Relaxed structures from a DFT study of interstitial Cu at the P core of the 30° Shockley partial in InP (F-43m)

They can include metastable forms and reference structures, such as a clean host or a free molecule. Learned potentials proposed many of the starting structures, and made any amorphous part.

The defect in the dipole's cell (CuIn288P288, charge +1), relaxed in r2SCAN:
577
Lattice="22.3452 -20.4671 0.9988 21.172 20.4671 -0.9253 0 0 16.707" pbc="T T T"
P 13.016 9.807 -0.405
In 27.553 7.217 -0.255
P 27.516 9.774 -0.256
In 15.452 10.643 -0.274
In 29.91 10.641 -0.34
P 17.903 6.389 -0.228
P 25.146 6.372 -0.195
In 20.326 7.229 -0.191
P 20.289 9.783 -0.206
In 22.704 10.628 -0.201
P 15.471 13.199 -0.247
P 22.7 13.184 -0.161
In 17.897 14.047 -0.17
In 25.106 14.03 -0.197
In 25.223 3.817 -0.135
P 17.965 16.602 -0.076
P 25.127 16.587 -0.112
In 20.388 17.47 -0.054
In 15.873 0.441 0.037
In 22.944 0.413 0.024
P 13.525 -0.462 0.147
In 27.997 -2.977 0.234
In 13.548 -3.031 0.302
P 30.528 -7.218 0.389
P 32.976 -3.738 0.369
In 11.177 -6.568 0.488
In 32.951 -6.314 0.483
P 11.227 -4.047 0.499
P 8.739 -7.282 0.622
In 6.342 -3.019 0.74
In 35.417 -2.924 0.85
P 6.386 -0.452 0.872
In 4.053 0.465 0.995
P 42.962 -0.44 1.102
In 40.567 0.425 1.169
P 4.404 3.003 1.25
P 35.62 -0.394 1.281
In 6.849 3.831 1.312
P 6.886 6.389 1.419
In 35.925 3.886 1.52
P 9.969 -0.626 1.631
Cu 11.148 5.248 1.62
P 35.969 6.437 1.56
In 9.262 7.298 1.602
P 11.881 2.966 1.694
P 33.521 3.127 1.69
In 31.148 7.285 1.703
P 31.132 9.833 1.732
In 11.817 10.69 1.669
In 14.342 3.821 1.846
P 14.259 6.384 1.771
P 28.764 6.385 1.828
P 16.661 9.791 1.826
In 26.316 10.625 1.84
In 28.829 3.825 1.889
P 21.53 6.377 1.905
In 16.695 7.238 1.854
In 23.943 7.223 1.894
P 23.907 9.779 1.884
In 19.085 10.637 1.882
P 19.095 13.193 1.922
P 26.308 13.182 1.877
In 21.51 14.045 1.937
P 31.264 -0.453 1.979
P 19.19 2.975 1.954
P 26.429 2.968 1.958
In 21.606 3.822 1.969
P 21.565 16.602 2.031
In 23.975 17.465 2.002
P 24.177 -0.442 2.11
In 19.355 0.425 2.135
In 26.578 0.415 2.071
P 16.951 -0.428 2.188
In 12.242 0.385 2.158
P 19.527 -17.483 2.3
In 21.931 -16.619 2.252
P 22 -14.061 2.337
In 24.409 -13.207 2.342
In 21.995 -6.392 2.34
P 21.93 -3.837 2.264
In 17.107 -2.984 2.301
In 24.343 -2.992 2.27
In 33.508 0.661 2.334
In 17.198 -13.193 2.399
P 17.201 -10.638 2.428
P 24.441 -10.65 2.372
In 19.608 -9.794 2.377
In 26.857 -9.799 2.416
P 19.584 -7.238 2.36
P 26.855 -7.244 2.385
P 14.71 -3.845 2.412
P 29.233 -3.835 2.356
In 31.653 -2.948 2.394
In 14.753 -6.406 2.45
In 29.274 -6.389 2.46
In 9.964 -3.103 2.482
P 31.731 -10.634 2.562
In 12.376 -9.821 2.568
P 12.358 -7.268 2.611
P 34.167 -7.21 2.601
In 7.535 -6.439 2.718
In 36.604 -6.391 2.83
P 7.561 -3.883 2.778
In 7.804 0.409 2.808
P 36.66 -3.835 2.921
In 39.107 -3.005 3.019
P 2.973 -0.441 3.103
P 39.371 -0.458 3.239
In 0.582 0.434 3.163
In 36.979 0.375 3.351
P 8.112 2.912 3.388
P 37.097 2.959 3.572
P 10.61 6.273 3.698
In 34.774 7.268 3.665
In 10.559 3.616 3.84
In 32.38 3.986 3.806
P 32.345 6.514 3.796
P 13.014 9.795 3.777
In 29.927 10.655 3.832
In 13.034 7.23 3.854
In 27.56 7.235 3.918
P 27.526 9.791 3.919
In 15.445 10.645 3.906
P 15.458 13.204 3.931
P 15.539 2.967 3.976
P 30.036 2.967 3.964
In 17.971 3.819 4.028
In 25.222 3.822 4.038
P 17.897 6.375 3.956
P 25.154 6.378 3.98
In 20.32 7.225 3.989
P 20.291 9.781 3.972
In 22.707 10.632 3.976
P 22.716 13.192 4.014
In 17.885 14.045 4.012
In 25.125 14.047 3.98
In 30.124 0.388 4.108
P 22.818 2.97 4.065
P 17.944 16.601 4.115
P 25.188 16.61 4.062
In 20.364 17.464 4.128
P 27.733 -0.451 4.198
P 20.585 -0.438 4.209
In 15.674 0.42 4.241
In 22.98 0.418 4.189
P 23.126 -17.475 4.338
In 25.541 -16.613 4.344
In 20.723 -2.99 4.348
In 18.315 -16.628 4.397
P 25.616 -14.056 4.436
In 20.791 -13.208 4.432
P 23.207 -7.242 4.437
P 18.32 -3.841 4.383
P 25.564 -3.845 4.379
In 27.984 -2.992 4.42
P 13.227 -0.429 4.383
P 18.386 -14.065 4.475
In 28.027 -13.198 4.507
P 20.811 -10.649 4.464
P 28.087 -10.641 4.517
In 16.001 -9.8 4.528
In 23.222 -9.798 4.458
P 15.976 -7.247 4.521
In 18.379 -6.396 4.451
In 25.625 -6.399 4.463
P 32.991 -3.726 4.543
In 13.477 -2.992 4.479
P 13.602 -10.655 4.624
In 30.506 -9.776 4.64
P 30.532 -7.212 4.569
In 11.115 -6.363 4.673
In 32.955 -6.305 4.661
P 11.059 -3.766 4.692
P 8.734 -7.257 4.798
In 6.43 -3.009 4.91
In 35.458 -2.966 5.022
P 6.732 -0.448 5.004
In 4.286 0.422 5.139
In 33.595 0.654 5.131
P 42.881 -0.443 5.293
In 40.491 0.429 5.373
P 4.434 2.978 5.415
P 35.842 -0.47 5.485
In 6.863 3.809 5.475
P 6.925 6.372 5.574
In 35.951 3.895 5.678
P 35.977 6.444 5.742
In 9.338 7.21 5.79
In 11.802 10.683 5.844
P 33.565 3.104 5.863
In 31.141 7.295 5.902
P 31.129 9.84 5.913
P 11.866 2.874 5.962
In 14.299 3.801 6.039
In 28.816 3.83 6.031
P 14.244 6.361 5.957
P 28.758 6.39 6.001
In 16.675 7.224 6.032
P 16.655 9.781 6.001
In 26.313 10.617 6.017
P 19.195 2.974 6.13
P 26.419 2.969 6.131
In 21.61 3.821 6.145
P 21.531 6.375 6.081
In 23.944 7.22 6.068
P 23.905 9.775 6.061
In 19.08 10.63 6.058
P 19.097 13.187 6.093
P 26.299 13.173 6.06
In 21.512 14.044 6.108
P 31.471 -0.381 6.182
P 21.573 16.602 6.195
In 23.981 17.474 6.16
P 16.973 -0.439 6.286
P 24.149 -0.446 6.303
In 19.369 0.424 6.271
In 26.54 0.415 6.273
In 21.917 -16.615 6.431
P 19.51 -17.48 6.477
P 21.996 -14.058 6.515
In 24.405 -13.196 6.524
P 24.444 -10.64 6.549
P 19.581 -7.237 6.545
In 21.992 -6.394 6.522
P 14.711 -3.856 6.538
P 21.926 -3.839 6.451
P 29.26 -3.812 6.531
In 17.105 -2.993 6.458
In 24.339 -2.995 6.453
In 17.205 -13.189 6.576
P 17.203 -10.634 6.613
In 19.609 -9.792 6.559
In 26.862 -9.791 6.599
P 26.866 -7.234 6.562
In 14.758 -6.414 6.607
In 29.288 -6.371 6.639
In 31.683 -2.903 6.57
In 12.102 0.378 6.585
P 31.737 -10.689 6.724
In 12.375 -9.827 6.704
P 12.36 -7.276 6.7
P 34.163 -7.215 6.777
In 7.527 -6.458 6.908
In 9.925 -3.111 6.921
In 36.598 -6.397 7.02
P 7.527 -3.909 7
P 36.647 -3.843 7.129
In 39.085 -2.992 7.209
P 3.002 -0.43 7.192
In 7.678 0.44 7.233
In 0.606 0.435 7.279
P 39.31 -0.441 7.462
In 36.918 0.455 7.607
P 8.087 2.962 7.58
P 9.928 -0.635 7.748
P 37.098 3.009 7.763
In 34.761 7.28 7.842
P 10.581 6.322 7.892
P 13.01 9.794 7.95
In 10.55 3.744 7.953
In 32.366 3.903 7.954
P 32.353 6.457 7.962
In 13.004 7.226 8.015
In 29.91 10.638 8.014
P 15.562 2.974 8.149
P 29.999 3 8.129
P 17.901 6.388 8.131
In 27.552 7.216 8.099
P 20.288 9.782 8.149
P 27.515 9.773 8.098
In 15.442 10.637 8.081
P 15.469 13.195 8.107
In 30.179 0.454 8.211
P 22.814 2.966 8.245
In 17.978 3.837 8.201
In 25.222 3.817 8.219
P 25.145 6.372 8.159
In 20.323 7.228 8.164
In 22.703 10.628 8.152
P 22.7 13.184 8.193
In 17.894 14.045 8.184
In 25.106 14.031 8.157
P 25.129 16.588 8.241
P 27.785 -0.435 8.344
P 17.964 16.601 8.278
In 20.387 17.469 8.299
P 20.537 -0.434 8.395
In 15.865 0.439 8.392
In 22.943 0.413 8.378
P 23.133 -17.476 8.503
In 25.55 -16.614 8.503
In 20.704 -2.986 8.525
P 13.529 -0.487 8.506
In 18.326 -16.618 8.583
P 25.632 -14.058 8.598
In 20.795 -13.204 8.612
P 20.817 -10.646 8.642
In 23.228 -9.795 8.637
P 23.215 -7.239 8.613
In 18.363 -6.391 8.631
In 25.632 -6.392 8.639
P 18.296 -3.834 8.562
P 25.578 -3.837 8.553
In 27.997 -2.978 8.59
P 18.391 -14.057 8.655
In 28.056 -13.218 8.668
P 28.093 -10.656 8.688
In 15.984 -9.796 8.706
P 15.955 -7.238 8.702
P 30.532 -7.232 8.742
P 32.976 -3.74 8.722
In 13.55 -3.045 8.654
P 13.575 -10.629 8.802
In 30.518 -9.803 8.801
In 11.177 -6.574 8.841
In 32.95 -6.316 8.838
P 11.227 -4.056 8.852
P 8.738 -7.286 8.976
In 6.344 -3.013 9.094
In 35.417 -2.924 9.204
P 6.39 -0.447 9.227
In 4.056 0.466 9.348
P 42.961 -0.441 9.455
In 40.566 0.425 9.522
P 35.619 -0.394 9.634
P 4.403 3.002 9.6
In 6.849 3.832 9.656
P 6.923 6.388 9.772
In 35.925 3.886 9.874
P 35.968 6.438 9.914
P 9.975 -0.642 9.99
P 33.521 3.127 10.044
In 9.357 7.212 9.96
In 11.798 10.681 10.018
P 11.896 2.918 10.065
P 14.246 6.384 10.118
In 31.147 7.284 10.057
P 31.131 9.831 10.086
In 14.306 3.829 10.199
In 28.828 3.824 10.242
P 28.764 6.384 10.182
In 16.675 7.232 10.206
In 23.942 7.222 10.248
P 16.657 9.788 10.179
P 23.906 9.778 10.238
In 19.08 10.634 10.236
In 26.315 10.623 10.193
P 26.306 13.18 10.23
P 31.264 -0.454 10.333
P 19.188 2.974 10.309
P 26.429 2.968 10.311
In 21.603 3.821 10.323
P 21.529 6.376 10.258
P 19.093 13.191 10.275
In 21.508 14.043 10.29
In 26.578 0.415 10.425
P 21.564 16.601 10.384
In 23.974 17.464 10.355
P 16.949 -0.428 10.541
P 24.176 -0.442 10.463
In 12.243 0.404 10.502
In 19.352 0.425 10.489
In 21.929 -16.618 10.604
P 21.929 -3.837 10.618
In 24.342 -2.992 10.624
P 19.526 -17.483 10.653
P 22.005 -14.061 10.689
In 24.418 -13.208 10.693
P 24.445 -10.651 10.725
In 19.607 -9.793 10.731
P 19.583 -7.237 10.714
P 26.857 -7.248 10.738
In 21.994 -6.392 10.694
P 29.234 -3.842 10.709
In 17.104 -2.983 10.656
In 31.653 -2.949 10.747
In 33.508 0.661 10.688
In 17.197 -13.192 10.753
P 17.2 -10.637 10.783
In 26.864 -9.804 10.768
In 14.753 -6.41 10.805
In 29.279 -6.397 10.812
P 14.711 -3.851 10.767
In 9.962 -3.11 10.835
P 31.732 -10.684 10.913
In 12.375 -9.823 10.922
P 12.357 -7.271 10.966
P 34.165 -7.215 10.954
In 7.533 -6.442 11.071
P 7.559 -3.889 11.13
In 36.601 -6.394 11.182
In 7.823 0.421 11.154
P 36.659 -3.838 11.274
In 39.106 -3.007 11.373
P 2.97 -0.442 11.453
In 0.581 0.434 11.515
P 39.37 -0.459 11.592
In 36.979 0.375 11.704
P 8.13 2.925 11.725
P 37.097 2.959 11.926
In 34.773 7.268 12.02
In 10.582 3.723 12.076
P 10.591 6.307 12.078
P 32.345 6.514 12.15
P 13.01 9.792 12.125
In 32.38 3.986 12.16
In 13.009 7.224 12.186
In 29.927 10.654 12.186
P 15.53 2.97 12.322
P 30.036 2.967 12.318
P 17.893 6.374 12.304
P 25.154 6.378 12.333
In 20.316 7.223 12.34
In 27.56 7.234 12.271
P 20.29 9.78 12.324
P 27.526 9.791 12.273
In 15.439 10.643 12.256
In 22.705 10.632 12.329
P 15.457 13.203 12.284
In 25.125 14.047 12.333
P 22.818 2.969 12.418
In 17.961 3.818 12.38
In 25.222 3.822 12.392
P 22.716 13.191 12.368
In 17.884 14.044 12.365
P 25.188 16.61 12.415
In 22.979 0.418 12.543
In 30.124 0.388 12.461
P 17.944 16.6 12.468
In 20.363 17.464 12.481
P 27.733 -0.452 12.551
P 20.584 -0.438 12.562
In 15.666 0.424 12.591
P 23.124 -17.475 12.69
In 25.538 -16.612 12.69
P 18.319 -3.841 12.737
P 25.564 -3.846 12.731
In 20.722 -2.99 12.701
P 13.226 -0.44 12.724
In 18.314 -16.628 12.751
P 18.387 -14.065 12.828
P 25.626 -14.056 12.787
In 20.792 -13.209 12.783
In 28.045 -13.204 12.845
P 20.812 -10.649 12.817
In 23.224 -9.799 12.809
P 23.207 -7.243 12.789
In 18.378 -6.396 12.805
In 25.626 -6.4 12.814
In 13.477 -2.994 12.832
In 27.984 -2.993 12.771
P 28.092 -10.645 12.87
In 16 -9.799 12.883
P 15.975 -7.245 12.878
P 30.536 -7.224 12.922
P 32.991 -3.728 12.896
P 13.602 -10.655 12.978
In 30.517 -9.794 12.979
In 11.114 -6.365 13.027
In 32.954 -6.308 13.012
P 11.059 -3.77 13.045
P 8.733 -7.258 13.151
In 6.43 -3.009 13.259
P 6.73 -0.446 13.343
In 35.458 -2.967 13.374
In 4.284 0.421 13.487
In 33.595 0.654 13.485
P 42.881 -0.444 13.646
In 40.49 0.428 13.726
P 35.842 -0.471 13.838
P 4.428 2.977 13.762
In 6.855 3.809 13.792
P 6.915 6.371 13.94
In 35.952 3.895 14.032
P 35.977 6.444 14.096
In 9.327 7.219 14.096
P 11.859 2.874 14.239
P 33.565 3.104 14.217
In 11.803 10.684 14.19
P 14.242 6.363 14.293
In 31.141 7.296 14.256
P 31.129 9.841 14.267
In 14.29 3.802 14.386
In 28.817 3.83 14.384
P 21.531 6.375 14.432
P 28.759 6.39 14.354
In 16.675 7.224 14.378
In 23.944 7.22 14.421
P 16.655 9.781 14.35
P 23.905 9.776 14.414
In 19.08 10.63 14.409
In 26.314 10.618 14.37
P 19.097 13.187 14.446
P 26.3 13.174 14.413
P 31.471 -0.381 14.536
P 19.195 2.974 14.48
P 26.42 2.969 14.484
In 21.609 3.821 14.497
In 21.512 14.044 14.461
P 21.573 16.602 14.548
In 23.981 17.474 14.512
P 16.971 -0.437 14.636
In 19.368 0.424 14.623
In 26.541 0.415 14.625
P 24.15 -0.446 14.655
P 19.511 -17.48 14.83
In 21.918 -16.616 14.784
P 21.926 -3.839 14.804
In 17.105 -2.991 14.811
In 24.339 -2.995 14.805
P 21.996 -14.058 14.866
In 17.205 -13.189 14.929
In 24.404 -13.197 14.869
P 24.444 -10.641 14.901
In 19.61 -9.793 14.911
In 26.861 -9.791 14.945
P 19.582 -7.237 14.898
P 26.865 -7.234 14.914
In 21.993 -6.394 14.875
P 14.709 -3.85 14.896
P 29.26 -3.813 14.882
In 31.682 -2.904 14.922
In 12.105 0.389 14.913
P 17.203 -10.635 14.967
In 14.757 -6.41 14.964
In 29.287 -6.372 14.985
P 31.734 -10.683 15.096
In 12.375 -9.826 15.059
P 12.36 -7.274 15.056
P 34.162 -7.215 15.13
In 7.528 -6.455 15.26
In 9.927 -3.107 15.272
In 36.599 -6.397 15.372
P 7.528 -3.905 15.351
P 36.647 -3.842 15.482
P 3.003 -0.429 15.544
In 39.086 -2.992 15.562
In 0.605 0.434 15.632
In 7.669 0.418 15.576
P 39.311 -0.441 15.816
P 8.037 2.949 15.922
In 36.919 0.454 15.96
P 9.932 -0.624 16.095
P 37.098 3.009 16.116
In 10.487 3.681 16.176
In 34.761 7.28 16.195
In 32.366 3.903 16.308
P 10.602 6.327 16.283
P 32.353 6.457 16.316
In 13.045 7.247 16.356
P 15.567 2.975 16.491
P 30 3.001 16.483
In 30.179 0.454 16.565
P 22.815 2.966 16.598
In 17.985 3.839 16.551
P 20.537 -0.434 16.747
P 27.785 -0.434 16.697
P 23.135 -17.476 16.857
In 18.327 -16.618 16.937
In 25.553 -16.615 16.854
P 18.297 -3.833 16.915
P 25.578 -3.837 16.906
In 20.705 -2.986 16.878
P 18.391 -14.058 17.008
P 25.618 -14.059 16.952
In 20.795 -13.204 16.964
In 28.032 -13.211 17.013
P 28.086 -10.651 17.043
P 20.818 -10.646 16.995
In 23.228 -9.796 16.989
P 23.215 -7.24 16.966
In 18.364 -6.391 16.984
In 25.631 -6.392 16.99
In 15.985 -9.795 17.06
In 30.503 -9.783 17.148
P 15.956 -7.236 17.057
P 13.575 -10.629 17.155
